First-principles data

gaseous CH2BrI, name: bromoiodomethane by ωB97X-D3(BJ) => H–C–I interatomic angle 108 degrees